{"formula": "amorphous In-Ga-O with In:Ga = 1:2", "case": "Ga atom (bonded to 5 O at 1.91 to 2.00 Å), quenched, defect-free, sample ID 3", "xc": "DFT-r2SCAN", "remark": "such values missed their lab check; a learned potential made the glass", "⁷¹Ga quadrupolar coupling constant C_Q [MHz]": -13.0, "quadrupolar asymmetry parameter ηQ": 0.33}
{"formula": "amorphous Ga-Zn oxide (Ga:Zn = 2:1)", "case": "Ga atom (bonded to 5 O; 3.54 Å from the defect) at interstitial H (charge -1; as H on metal; nearest metals Zn at 1.7 Å, Ga at 1.7 Å, Ga at 2.8 Å, Ga at 3.0 Å and Ga at 3.4 Å)", "xc": "HSE06 on r²SCAN geometries", "remark": "such values missed their lab check; a learned potential made the glass; usually not the lowest form at this charge", "⁷¹Ga quadrupolar coupling constant C_Q [MHz]": -20.9}
{"formula": "amorphous-phase Ga2O3", "case": "Ga atom (bonded to 4 O; to 5 O without the defect; 2.13 Å from the defect) at an O vacancy holding one H (charge +1; as H on metal; the missing O was bonded to 3 Ga; nearest metals Ga at 1.8 Å, Ga at 2.1 Å, Ga at 2.4 Å, Ga at 3.2 Å and Ga at 3.5 Å)", "xc": "DFT-r2SCAN", "remark": "such values missed their lab check; a learned potential made the glass", "⁷¹Ga quadrupolar coupling constant C_Q [MHz]": 18.2, "quadrupolar asymmetry parameter ηQ": 0.48}
{"formula": "a-InGaZnO4 at a low density of 5.53 g/cm³", "case": "Ga atom (bonded to 4 O; 2.93 Å from the defect) at an O vacancy with one H 2.2 Å away (charge -1; as H on metal; the missing O was bonded to 2 In and 1 Ga; the metals nearest to the vacant site are In at 1.4 Å, In at 1.9 Å, Ga at 2.9 Å, Zn at 3.0 Å and Ga at 3.1 Å)", "xc": "HSE06 on r²SCAN geometries", "remark": "such values missed their lab check; a learned potential made the glass; it may ionize in a larger cell; metals trap two of the electrons, and in HSE06 such forms are almost never as stable as charge +1", "⁷¹Ga quadrupolar coupling constant C_Q [MHz]": 15.4}
{"formula": "amorphous In-Ga-O with In:Ga = 3:1", "case": "Ga atom (with a share of the trapped electrons; neighbours O at 1.88, 1.90 and 1.95 Å; nearest metal In at 2.61 Å; 2.33 Å from the defect) at interstitial H (charge -1; as a hydroxyl; nearest metals Ga at 2.3 Å, In at 2.4 Å, Ga at 2.6 Å, In at 2.6 Å and In at 3.4 Å)", "xc": "HSE06 on r²SCAN geometries", "remark": "such values missed their lab check; a learned potential made the glass; it may ionize in a larger cell; metals trap two of the electrons, and in HSE06 such forms are almost never as stable as charge +1; the sign means little, as η is near 1", "⁷¹Ga quadrupolar coupling constant C_Q [MHz]": 17.4, "quadrupolar asymmetry parameter ηQ": 0.91}
{"formula": "amorphous InGaZnO_x (In/Ga/Zn molar ratio 1/2/1)", "case": "Ga atom (bonded to 4 O; 3.19 Å from the defect) at an O vacancy holding one H (charge +1; as H on metal; the missing O was bonded to 1 In, 1 Ga and 1 Zn; nearest metals Ga at 1.8 Å, Zn at 2.3 Å, In at 2.6 Å, Ga at 3.2 Å and Zn at 3.3 Å)", "xc": "DFT-r2SCAN", "remark": "such values missed their lab check; a learned potential made the glass", "⁷¹Ga quadrupolar coupling constant C_Q [MHz]": -9.2, "quadrupolar asymmetry parameter ηQ": 0.50}
{"formula": "amorphous In-Ga-O with In:Ga = 1:1", "case": "Ga atom (bonded to 5 O; 3.44 Å from the defect) at an O vacancy holding one H (charge -1; as H on metal; the missing O was bonded to 3 In and 1 Ga; nearest metals Ga at 1.9 Å, In at 2.4 Å, In at 2.6 Å, In at 2.7 Å and In at 3.1 Å)", "xc": "DFT-r2SCAN", "remark": "such values missed their lab check; a learned potential made the glass; it may ionize in a larger cell; metals trap two of the electrons, and in HSE06 such forms are almost never as stable as charge +1; includes a lasting rearrangement of the glass", "⁷¹Ga quadrupolar coupling constant C_Q [MHz]": 19.1, "quadrupolar asymmetry parameter ηQ": 0.65}
{"formula": "amorphous Ga-Zn oxide (Ga:Zn = 5:1)", "case": "Ga atom (bonded to 4 O; 3.83 Å from the defect) at an O vacancy (charge 0; the missing O was bonded to 2 Ga and 1 Zn; nearest metals Ga at 1.2 Å, Ga at 1.6 Å, Zn at 2.5 Å, Ga at 3.1 Å and Ga at 3.3 Å)", "xc": "HSE06 on r²SCAN geometries", "remark": "such values missed their lab check; a learned potential made the glass", "⁷¹Ga quadrupolar coupling constant C_Q [MHz]": -12.7}
{"formula": "amorphous In-Ga-O with In:Ga = 1:5", "case": "Ga atom (bonded to 4 O at 1.79 to 1.88 Å), quenched, defect-free, sample ID 3", "xc": "DFT-r2SCAN", "remark": "such values missed their lab check; a learned potential made the glass", "⁷¹Ga quadrupolar coupling constant C_Q [MHz]": -13.2, "quadrupolar asymmetry parameter ηQ": 0.59}
{"formula": "amorphous Ga-Zn-O with Ga:Zn = 1:2", "case": "Ga atom (with a share of the trapped electrons; neighbours O at 1.89, 1.90 and 1.97 Å; nearest metal Zn at 2.47 Å; 3.17 Å from the defect) at interstitial H (charge -1; as a hydroxyl; nearest metals Zn at 2.5 Å, Ga at 2.5 Å, Zn at 2.6 Å, Zn at 2.7 Å and Zn at 3.0 Å)", "xc": "HSE06 on r²SCAN geometries", "remark": "such values missed their lab check; a learned potential made the glass; metals trap two of the electrons, and in HSE06 such forms are almost never as stable as charge +1; includes a lasting rearrangement of the glass", "⁷¹Ga quadrupolar coupling constant C_Q [MHz]": -23.3, "quadrupolar asymmetry parameter ηQ": 0.38}
{"formula": "amorphous Ga-Zn oxide (Ga:Zn = 1:1)", "case": "Ga atom (bonded to 4 O at 1.81 to 1.92 Å), defect-free, quenched sample 5", "xc": "HSE06 on r²SCAN geometries", "remark": "such values missed their lab check; a learned potential made the glass", "⁷¹Ga quadrupolar coupling constant C_Q [MHz]": -24.3}
{"formula": "amorphous InGaZnO_x (In/Ga/Zn molar ratio 2/3/1)", "case": "Ga atom (bonded to 4 O; 3.44 Å from the defect) at an O vacancy holding one H (charge -1; as H on metal; the missing O was bonded to 2 In and 2 Ga; nearest metals In at 1.6 Å, In at 2.1 Å, Ga at 2.2 Å, Ga at 2.3 Å and Zn at 3.4 Å)", "xc": "DFT-r2SCAN", "remark": "such values missed their lab check; a learned potential made the glass; metals trap two of the electrons, and in HSE06 such forms are almost never as stable as charge +1", "⁷¹Ga quadrupolar coupling constant C_Q [MHz]": -19.6, "quadrupolar asymmetry parameter ηQ": 0.11}
{"formula": "amorphous InGaZnO_x (In/Ga/Zn molar ratio 1/4/1)", "case": "Ga atom (bonded to 4 O; 3.83 Å from the defect) at interstitial H (charge +1; as a hydroxyl; nearest metals Zn at 2.5 Å, Ga at 2.5 Å, Ga at 2.6 Å, Zn at 2.6 Å and Ga at 2.7 Å)", "xc": "LAK on r²SCAN geometries", "remark": "such values missed their lab check; a learned potential made the glass", "⁷¹Ga quadrupolar coupling constant C_Q [MHz]": 19.4}
{"formula": "amorphous Ga-Zn oxide (Ga:Zn = 1:5)", "case": "Ga atom (bonded to 4 O at 1.82 to 1.89 Å), defect-free, quenched sample 4", "xc": "DFT-r2SCAN", "remark": "such values missed their lab check; a learned potential made the glass", "⁷¹Ga quadrupolar coupling constant C_Q [MHz]": 18.2, "quadrupolar asymmetry parameter ηQ": 0.32}
{"formula": "amorphous InGaZnO_x (In/Ga/Zn molar ratio 1/3/2)", "case": "Ga atom (neighbours O at 1.82, 1.86 and 1.93 Å; H at 1.55 Å; nearest metal Ga at 3.20 Å; 1.55 Å from the defect) at an O vacancy with one H 3.9 Å away (charge -1; as H on metal; the missing O was bonded to 2 Ga and 1 Zn; the metals nearest to the vacant site are Zn at 1.2 Å, Ga at 1.8 Å, Ga at 2.2 Å, Zn at 3.1 Å and Zn at 3.6 Å)", "xc": "HSE06 on r²SCAN geometries", "remark": "such values missed their lab check; a learned potential made the glass; metals trap two of the electrons, and in HSE06 such forms are almost never as stable as charge +1; includes a lasting rearrangement of the glass; the sign means little, as η is near 1", "⁷¹Ga quadrupolar coupling constant C_Q [MHz]": -29.5, "quadrupolar asymmetry parameter ηQ": 0.90}